Calculated properties

With PET-OMat-S+D3(BJ) (machine-learned potential), we obtain for an As-for-Se substitution (site 1 of 2) in 3R-GaSe (under -1% of biaxial strain in the (0001) plane, 1 in 14) a substitution energy of 1.31 eV.